Simulation summary

## orthorhombic PtRh5 (Cmmm, no. 65)
SevenNet-0 (machine-learned potential) results
Voigt–Reuss–Hill shear modulus: 64.31 GPa
Young's modulus (Voigt–Reuss–Hill average): 178.3 GPa
polycrystalline Poisson's ratio ν (Hill average): 0.386
polycrystalline longitudinal elastic wave velocity vl: 5.057 km/s
polycrystalline transverse sound velocity: 2.178 km/s
Debye temperature ΘD from the average sound velocity: 300.6 K

## trigonal Ba2F6Mg (P-3m1, no. 164)
SevenNet-0+D3(BJ) (machine-learned potential) results
Voigt–Reuss–Hill shear modulus: 32.38 GPa
Young's modulus (Voigt–Reuss–Hill average): 84.29 GPa
elastic modulus C11: 112.1 GPa
elastic modulus C12: 42.04 GPa
elastic modulus C13: 54.81 GPa
elastic modulus C33: 111.3 GPa

## NaLiNb2S4 (P-3m1)
PET-OMAD-S (machine-learned potential) results
Voigt–Reuss–Hill shear modulus: 49.88 GPa
Young's modulus (Voigt–Reuss–Hill average): 123.5 GPa
elastic modulus C11: 166.2 GPa
elastic modulus C12: 59.48 GPa
elastic modulus C13: 34.63 GPa
elastic modulus C33: 129.0 GPa

## triclinic As3Ga4In2N2Sb (P1, no. 1)
PBEsol results
Voigt–Reuss–Hill shear modulus: 40.85 GPa
Young's modulus (Voigt–Reuss–Hill average): 104.7 GPa
highest phonon frequency at q = 0 for the cell used in the calculation: 590.2 1/cm
mixing enthalpy with respect to Imm2 Ga2InNSb2 and Imm2 Ga2InNAs2: 13.11 meV atom⁻¹
polycrystalline Poisson's ratio ν (Hill average): 0.281
polycrystalline longitudinal elastic wave velocity vl: 4.757 km/s

## monoclinic CaCs2Se4Th (P2/m, no. 10)
PET-MAD-S 1.6+D3(BJ) (machine-learned potential) results
Voigt–Reuss–Hill shear modulus: 22.83 GPa
Young's modulus (Voigt–Reuss–Hill average): 56.09 GPa
highest phonon frequency at q = 0 for the cell used in the calculation: 201.9 1/cm
polycrystalline Poisson's ratio ν (Hill average): 0.229
polycrystalline longitudinal elastic wave velocity vl: 3.521 km/s
polycrystalline transverse sound velocity: 2.089 km/s

## trigonal Ag2Ge2ScY (P3m1, no. 156)
SevenNet-l3i5 (machine-learned potential) results
Voigt–Reuss–Hill shear modulus: 34.80 GPa
Young's modulus (Voigt–Reuss–Hill average): 92.02 GPa
elastic modulus C11: 149.6 GPa
elastic modulus C12: 82.48 GPa
elastic modulus C13: 59.57 GPa
elastic modulus C33: 100.3 GPa

## monoclinic CdHg2STe2 (Cm, no. 8)
PET-MAD-S 1.6 (machine-learned potential) results
Voigt–Reuss–Hill shear modulus: 12.59 GPa
Young's modulus (Voigt–Reuss–Hill average): 34.42 GPa
polycrystalline Poisson's ratio ν (Hill average): 0.366
polycrystalline longitudinal elastic wave velocity vl: 2.936 km/s
polycrystalline transverse sound velocity: 1.347 km/s
Debye temperature ΘD from the average sound velocity: 142.5 K

## orthorhombic PdPtRhZr (Pmmm, no. 47)
PET-OMat-S (machine-learned potential) results
Voigt–Reuss–Hill shear modulus: 96.79 GPa
Young's modulus (Voigt–Reuss–Hill average): 249.2 GPa
polycrystalline Poisson's ratio ν (Hill average): 0.287
polycrystalline longitudinal elastic wave velocity vl: 5.034 km/s
polycrystalline transverse sound velocity: 2.751 km/s
Debye temperature ΘD from the average sound velocity: 361.8 K

## cubic Mo4TaZr (F-43m, no. 216)
MACE-MPA-0 (machine-learned potential) results
Voigt–Reuss–Hill shear modulus: 65.44 GPa
Young's modulus (Voigt–Reuss–Hill average): 177.3 GPa
elastic modulus C11: 267.0 GPa
elastic modulus C12: 171.8 GPa
elastic modulus C44: 80.94 GPa
polycrystalline Poisson's ratio ν (Hill average): 0.355

## SrCaAgSb (F-43m)
MACE-MPA-0 (machine-learned potential) results
Voigt–Reuss–Hill shear modulus: 15.61 GPa
Young's modulus (Voigt–Reuss–Hill average): 40.52 GPa
elastic modulus C11: 59.59 GPa
elastic modulus C12: 20.20 GPa
elastic modulus C44: 13.36 GPa
polycrystalline Poisson's ratio ν (Hill average): 0.297

## cubic H6IrMgNa (F-43m, no. 216)
MACE-MPA-0 (machine-learned potential) results
Voigt–Reuss–Hill shear modulus: 35.60 GPa
Young's modulus (Voigt–Reuss–Hill average): 89.67 GPa
elastic modulus C11: 109.1 GPa
elastic modulus C12: 38.64 GPa
elastic modulus C44: 35.85 GPa
polycrystalline Poisson's ratio ν (Hill average): 0.260

## triclinic GaInMgS2Te2 (P1, no. 1)
PET-MAD-S 1.6 (machine-learned potential) results
Voigt–Reuss–Hill shear modulus: 18.27 GPa
Young's modulus (Voigt–Reuss–Hill average): 46.29 GPa
polycrystalline Poisson's ratio ν (Hill average): 0.267
polycrystalline longitudinal elastic wave velocity vl: 3.628 km/s
polycrystalline transverse sound velocity: 2.045 km/s
Debye temperature ΘD from the average sound velocity: 221.3 K

## BaIrRhO6 (P312)
HSE06 results
Voigt–Reuss–Hill shear modulus: 36.46 GPa
Young's modulus (Voigt–Reuss–Hill average): 97.20 GPa
elastic modulus C11: 218.6 GPa
elastic modulus C12: 131.8 GPa
elastic modulus C13: 47.75 GPa
elastic modulus C33: 98.29 GPa

## Sc2In2GaN5 (R3m)
PBEsol results
Voigt–Reuss–Hill shear modulus: 105.5 GPa
Young's modulus (Voigt–Reuss–Hill average): 269.1 GPa
elastic modulus C11: 373.3 GPa
elastic modulus C12: 133.5 GPa
elastic modulus C13: 101.3 GPa

## monoclinic AlN6Sc5 (P2/m, no. 10)
PBEsol results
Voigt–Reuss–Hill shear modulus: 160.3 GPa
Young's modulus (Voigt–Reuss–Hill average): 385.8 GPa
polycrystalline Poisson's ratio ν (Hill average): 0.204
polycrystalline longitudinal elastic wave velocity vl: 9.960 km/s
polycrystalline transverse sound velocity: 6.077 km/s
Debye temperature ΘD from the average sound velocity: 906.6 K

## rhombohedral AgCs2I (R3m, no. 160)
MACE-MPA-0 (machine-learned potential) results
Voigt–Reuss–Hill shear modulus: 3.37 GPa
Young's modulus (Voigt–Reuss–Hill average): 8.71 GPa
elastic modulus C11: 9.33 GPa
elastic modulus C12: 4.01 GPa
elastic modulus C13: 5.83 GPa
elastic modulus C33: 15.58 GPa

## tetragonal FeMnZn4 (P4/mmm, no. 123)
PET-OMat-S (machine-learned potential) results
Voigt–Reuss–Hill shear modulus: 38.30 GPa
Young's modulus (Voigt–Reuss–Hill average): 101.1 GPa
elastic modulus C11: 164.8 GPa
elastic modulus C12: 32.40 GPa
elastic modulus C13: 84.60 GPa
elastic modulus C33: 110.2 GPa

## AlGaV2O8 (Cm)
HSE12 results
Voigt–Reuss–Hill shear modulus: 74.54 GPa
Young's modulus (Voigt–Reuss–Hill average): 193.0 GPa
highest phonon frequency at q = 0 for the cell used in the calculation: 1036 1/cm
mixing enthalpy with respect to C2/m AlVO4 and C2/m GaVO4: 5.567 meV atom⁻¹
polycrystalline Poisson's ratio ν (Hill average): 0.295
polycrystalline longitudinal elastic wave velocity vl: 7.848 km/s

## Mg2CdZn2Te5 (Imm2)
PET-OMat-S (machine-learned potential) results
Voigt–Reuss–Hill shear modulus: 15.45 GPa
Young's modulus (Voigt–Reuss–Hill average): 40.70 GPa
polycrystalline Poisson's ratio ν (Hill average): 0.318
polycrystalline longitudinal elastic wave velocity vl: 3.506 km/s
polycrystalline transverse sound velocity: 1.813 km/s
Debye temperature ΘD from the average sound velocity: 188.7 K

## cubic cesium cadmium trichloride
PBEsol results
Voigt–Reuss–Hill shear modulus: 16.25 GPa
Young's modulus (Voigt–Reuss–Hill average): 42.36 GPa
elastic modulus C11: 64.97 GPa
elastic modulus C12: 21.43 GPa
elastic modulus C44: 13.34 GPa

## monoclinic C2NbW2Zr (Pm, no. 6)
SevenNet-0 (machine-learned potential) results
Voigt–Reuss–Hill shear modulus: 80.78 GPa
Young's modulus (Voigt–Reuss–Hill average): 219.1 GPa
polycrystalline Poisson's ratio ν (Hill average): 0.356
polycrystalline longitudinal elastic wave velocity vl: 5.628 km/s
polycrystalline transverse sound velocity: 2.661 km/s
Debye temperature ΘD from the average sound velocity: 370.1 K

## Zr2NS (P63/mmc)
MACE-MPA-0 (machine-learned potential) results
Voigt–Reuss–Hill shear modulus: 94.10 GPa
Young's modulus (Voigt–Reuss–Hill average): 236.3 GPa
elastic modulus C11: 266.4 GPa
elastic modulus C12: 93.61 GPa
elastic modulus C13: 105.7 GPa
elastic modulus C33: 315.5 GPa

## TaVGe (I4/mmm)
MACE-MPA-0 (machine-learned potential) results
Voigt–Reuss–Hill shear modulus: 86.49 GPa
Young's modulus (Voigt–Reuss–Hill average): 226.3 GPa
ΔE relative to P4/nmm: 8.06 meV atom⁻¹
polycrystalline Poisson's ratio ν (Hill average): 0.308

## triclinic CH2P4 (P1, no. 1)
rVV10 results
Voigt–Reuss–Hill shear modulus: 3.91 GPa
Young's modulus (Voigt–Reuss–Hill average): 10.41 GPa
polycrystalline Poisson's ratio ν (Hill average): 0.330

## monoclinic GeN4Sc2Zn (Pm, no. 6)
PBEsol results
Voigt–Reuss–Hill shear modulus: 49.66 GPa
Young's modulus (Voigt–Reuss–Hill average): 133.6 GPa
polycrystalline Poisson's ratio ν (Hill average): 0.346
polycrystalline longitudinal elastic wave velocity vl: 6.766 km/s
polycrystalline transverse sound velocity: 3.286 km/s

## hexagonal Al3Ge2PdZr3 (P-62m, no. 189)
PET-OMat-S (machine-learned potential) results
Voigt–Reuss–Hill shear modulus: 23.49 GPa
Young's modulus (Voigt–Reuss–Hill average): 65.94 GPa
elastic modulus C11: 126.8 GPa
elastic modulus C12: 120.0 GPa
elastic modulus C13: 86.45 GPa
elastic modulus C33: 192.0 GPa

## Ru6Ge2Si (P-6)
MACE-MPA-0 (machine-learned potential) results
Voigt–Reuss–Hill shear modulus: 70.90 GPa
Young's modulus (Voigt–Reuss–Hill average): 192.2 GPa
elastic modulus C11: 279.6 GPa
elastic modulus C12: 175.1 GPa
elastic modulus C13: 190.2 GPa
elastic modulus C33: 330.2 GPa

## tetragonal ordered Mg0.2Zn0.8Te (I-4m2, no. 119)
MACE-MPA-0 (machine-learned potential) results
Voigt–Reuss–Hill shear modulus: 18.20 GPa
Young's modulus (Voigt–Reuss–Hill average): 47.93 GPa
elastic modulus C11: 73.28 GPa
elastic modulus C12: 20.55 GPa
elastic modulus C13: 36.32 GPa
elastic modulus C33: 59.91 GPa

## rhombohedral Be2S5Te2Zn5 (R3m, no. 160)
PBEsol results
Voigt–Reuss–Hill shear modulus: 31.32 GPa
Young's modulus (Voigt–Reuss–Hill average): 81.71 GPa
elastic modulus C11: 109.5 GPa
elastic modulus C12: 47.67 GPa
elastic modulus C13: 41.24 GPa

## RbInSe (Cmcm)
PET-MAD-S 1.6 (machine-learned potential) results
Voigt–Reuss–Hill shear modulus: 10.00 GPa
Young's modulus (Voigt–Reuss–Hill average): 26.52 GPa
polycrystalline Poisson's ratio ν (Hill average): 0.325
polycrystalline longitudinal elastic wave velocity vl: 2.902 km/s
polycrystalline transverse sound velocity: 1.477 km/s
Debye temperature ΘD from the average sound velocity: 152.6 K

## hexagonal CuP2Sc6 (P-62m, no. 189)
PET-OMat-S (machine-learned potential) results
Voigt–Reuss–Hill shear modulus: 38.44 GPa
Young's modulus (Voigt–Reuss–Hill average): 99.87 GPa
elastic modulus C11: 130.0 GPa
elastic modulus C12: 68.54 GPa
elastic modulus C13: 64.31 GPa
elastic modulus C33: 99.44 GPa

## tetragonal LaMgNO (P4/mmm, no. 123)
PET-OMAD-S (machine-learned potential) results
Voigt–Reuss–Hill shear modulus: 61.15 GPa
Young's modulus (Voigt–Reuss–Hill average): 163.3 GPa
elastic modulus C11: 229.4 GPa
elastic modulus C12: 137.9 GPa
elastic modulus C13: 128.5 GPa
elastic modulus C33: 238.5 GPa